isolated Ir adatom at an Co-alloyed B-type step edge on Ir(111) (Co in alternate edge sites) by transition-state theory on r²SCAN+rVV10 with PBEsol's prefactor (remark: this method missed its lab check on barriers; the adatom is metastable, as it's lower once it enters or rearranges the surface; the added element's arrangement is assumed) -> single-path rate of adatom descent at the step via the hopping mechanism at 25 °C 0.23 s⁻¹, single-path rate of adatom descent at the step via the hopping mechanism at 100 °C 91 s⁻¹, single-path rate of adatom descent at the step via the hopping mechanism at 250 °C 82000 s⁻¹, single-path rate of adatom descent at the step via the hopping mechanism at 400 °C 3.6e+06 s⁻¹
Au monomer at an A step (square microfacet) on Pt(111) by transition-state theory on RPBE with PBEsol's prefactor (remark: the same calculation in r2SCAN+rVV10 missed its lab check on barriers; only a scale, as the barrier is under 3 kT) -> single-path rate of adatom descent at the step via the hopping mechanism at 400 °C 9.5e+10 s⁻¹
a single Nb adatom at a close-packed step of Mo(110) by transition-state theory on RPBE with r²SCAN+rVV10's prefactor (remark: the same calculation in r2SCAN+rVV10 missed its lab check on barriers) -> single-path rate of adatom descent at the step via the hopping mechanism at 25 °C 1.6e-12 s⁻¹, single-path rate of adatom descent at the step via the hopping mechanism at 100 °C 1.2e-07 s⁻¹, single-path rate of adatom descent at the step via the hopping mechanism at 250 °C 0.042 s⁻¹, single-path rate of adatom descent at the step via the hopping mechanism at 400 °C 50 s⁻¹
a single Co adatom at an A step (with a square microfacet) of Ag(111) by transition-state theory on PBEsol with r²SCAN+rVV10's prefactor (remark: the same calculation in r2SCAN+rVV10 missed its lab check on barriers) -> single-path rate of adatom descent at the step via the hopping mechanism at 25 °C 49 s⁻¹, single-path rate of adatom descent at the step via the hopping mechanism at 100 °C 6900 s⁻¹, single-path rate of adatom descent at the step via the hopping mechanism at 250 °C 1.9e+06 s⁻¹, single-path rate of adatom descent at the step via the hopping mechanism at 400 °C 4.4e+07 s⁻¹
a single Zn adatom at an A step (with a square microfacet) of Al(111) by transition-state theory on PBEsol with r²SCAN+rVV10's prefactor (remark: the same calculation in r2SCAN+rVV10 missed its lab check on barriers) -> single-path rate of adatom descent at the step via the hopping mechanism at 25 °C 1.9e+09 s⁻¹, single-path rate of adatom descent at the step via the hopping mechanism at 100 °C 7.4e+09 s⁻¹, single-path rate of adatom descent at the step via the hopping mechanism at 250 °C 3.6e+10 s⁻¹, single-path rate of adatom descent at the step via the hopping mechanism at 400 °C 8.8e+10 s⁻¹
single Ni adatom at a triangular-microfacet step edge (B step) on the (111) face of Au by transition-state theory on PBEsol with r²SCAN+rVV10's prefactor (remark: the same calculation in r2SCAN+rVV10 missed its lab check on barriers; the adatom is metastable, as it's lower once it enters or rearranges the surface) -> single-path rate of adatom descent at the step via the hopping mechanism at 25 °C 81 s⁻¹, single-path rate of adatom descent at the step via the hopping mechanism at 100 °C 11000 s⁻¹, single-path rate of adatom descent at the step via the hopping mechanism at 250 °C 2.9e+06 s⁻¹, single-path rate of adatom descent at the step via the hopping mechanism at 400 °C 6.6e+07 s⁻¹
single Hf adatom at an A-type step on Hf(0001) by transition-state theory on PBEsol (remark: the same calculation in r2SCAN+rVV10 missed its lab check on barriers; the search for paths was incomplete) -> single-path rate of adatom descent at the step via the hopping mechanism at 25 °C 9.2e-19 s⁻¹, single-path rate of adatom descent at the step via the hopping mechanism at 100 °C 1.1e-12 s⁻¹, single-path rate of adatom descent at the step via the hopping mechanism at 250 °C 8.5e-06 s⁻¹, single-path rate of adatom descent at the step via the hopping mechanism at 400 °C 0.058 s⁻¹
Zr monomer at an A step (square microfacet) on Ti(0001) by transition-state theory on PBEsol (remark: the same calculation in r2SCAN+rVV10 missed its lab check on barriers; the program warned about an electronic state) -> single-path rate of adatom descent at the step via the hopping mechanism at 25 °C 3e-15 s⁻¹, single-path rate of adatom descent at the step via the hopping mechanism at 100 °C 6.9e-10 s⁻¹, single-path rate of adatom descent at the step via the hopping mechanism at 250 °C 0.00089 s⁻¹, single-path rate of adatom descent at the step via the hopping mechanism at 400 °C 2.2 s⁻¹
Au/W(110), single adatom at a close-packed step by transition-state theory on RPBE with r²SCAN+rVV10's prefactor (remark: the same calculation in r2SCAN+rVV10 missed its lab check on barriers; the search for paths was incomplete; a saddle lies slightly off the traced path) -> single-path rate of adatom descent at the step via the hopping mechanism at 25 °C 9.1e+08 s⁻¹, single-path rate of adatom descent at the step via the hopping mechanism at 100 °C 3.7e+09 s⁻¹, single-path rate of adatom descent at the step via the hopping mechanism at 250 °C 1.8e+10 s⁻¹, single-path rate of adatom descent at the step via the hopping mechanism at 400 °C 4.4e+10 s⁻¹
a single Pt adatom at an A step (with a square microfacet) of Rh(111) by transition-state theory on RPBE with PBEsol's prefactor (remark: the same calculation in r2SCAN+rVV10 missed its lab check on barriers) -> single-path rate of adatom descent at the step via the hopping mechanism at 25 °C 28000 s⁻¹, single-path rate of adatom descent at the step via the hopping mechanism at 100 °C 1e+06 s⁻¹, single-path rate of adatom descent at the step via the hopping mechanism at 250 °C 5.9e+07 s⁻¹, single-path rate of adatom descent at the step via the hopping mechanism at 400 °C 5.6e+08 s⁻¹
Ta/V(110), single adatom at a close-packed step by transition-state theory on RPBE with PBEsol's prefactor (remark: the same calculation in r2SCAN+rVV10 missed its lab check on barriers; the adatom is metastable, as it's lower once it enters or rearranges the surface) -> single-path rate of adatom descent at the step via the hopping mechanism at 25 °C 1.2e-15 s⁻¹, single-path rate of adatom descent at the step via the hopping mechanism at 100 °C 3.4e-10 s⁻¹, single-path rate of adatom descent at the step via the hopping mechanism at 250 °C 0.00055 s⁻¹, single-path rate of adatom descent at the step via the hopping mechanism at 400 °C 1.5 s⁻¹
Nb/Ta(110), single adatom at a close-packed step by transition-state theory on PBEsol (remark: the same calculation in r2SCAN+rVV10 missed its lab check on barriers) -> single-path rate of adatom descent at the step via the hopping mechanism at 25 °C 1.1e-21 s⁻¹, single-path rate of adatom descent at the step via the hopping mechanism at 100 °C 6.1e-15 s⁻¹, single-path rate of adatom descent at the step via the hopping mechanism at 250 °C 3e-07 s⁻¹, single-path rate of adatom descent at the step via the hopping mechanism at 400 °C 0.0054 s⁻¹
Ni/Ni(100), single adatom at a close-packed step by transition-state theory on r²SCAN+rVV10 with RPBE's prefactor (remark: this method missed its lab check on barriers) -> single-path rate of adatom descent at the step via the hopping mechanism at 25 °C 1.4e-08 s⁻¹, single-path rate of adatom descent at the step via the hopping mechanism at 100 °C 0.00018 s⁻¹, single-path rate of adatom descent at the step via the hopping mechanism at 250 °C 8.5 s⁻¹, single-path rate of adatom descent at the step via the hopping mechanism at 400 °C 3400 s⁻¹
single Al adatom at a triangular-microfacet step edge (B step) on the (0001) face of Mg by transition-state theory on PBEsol with r²SCAN+rVV10's prefactor (remark: the same calculation in r2SCAN+rVV10 missed its lab check on barriers; the adatom is metastable, as it's lower once it enters or rearranges the surface) -> single-path rate of adatom descent at the step via the hopping mechanism at 25 °C 280000 s⁻¹, single-path rate of adatom descent at the step via the hopping mechanism at 100 °C 6.5e+06 s⁻¹, single-path rate of adatom descent at the step via the hopping mechanism at 250 °C 2.3e+08 s⁻¹, single-path rate of adatom descent at the step via the hopping mechanism at 400 °C 1.7e+09 s⁻¹